Calculated properties

GW (G0W0 from r²SCAN) predicts that Sr2H4SeS3 [Cm] (under uniaxial strain of -2% in the [001] direction) has a computed smallest direct gap of 5.627 eV. HSE06 predicts that Ta3VPt4 [I4/mmm] has a formation energy of -0.76 eV/atom. MS0 predicts that Ba2AuAs [Fm-3m] has a volume of 31.8 Å³/atom. HISS gives CsKPdI4 [Pmmm] a transverse speed of sound in a polycrystal of 1.056 km/s and an elastic Debye temperature of 96.60 K. r2SCAN predicts that K3Li3P2 [R-3m] has a volume of 26.6 Å³/atom. PET-OMAD-S (machine-learned potential) gives chalcopyrite AgAlSe2 an elastic constant C44 of 11.46 GPa, a Poisson's ratio (Hill average) of 0.397, a longitudinal speed of sound in a polycrystal of 3.897 km/s, a transverse speed of sound in a polycrystal of 1.612 km/s and an elastic Debye temperature of 188.0 K. HSE06 predicts that VRuCu2 [P4/mmm] has a lowest optical phonon at the zone centre (negative if imaginary) of 162.3 cm⁻¹. mBEEF predicts that TaNbMoPd [F-43m] has a formation energy of -0.13 eV/atom.